DFT results

LAK on r2SCAN geometries gives an O atom (bonded to 3 Ga; 3.94 Å from the defect) at interstitial H (charge +1; as a hydroxyl; nearest metals Ga at 2.3 Å, Zn at 2.4 Å, Zn at 2.5 Å, Ga at 2.6 Å and Zn at 3.2 Å) in InGaZnO4 (amorphous, quench rate = 3 K/ps) (remark: such values missed their lab check; a learned potential made the glass) a quadrupole coupling C_Q of ¹⁷O of 4.77 MHz.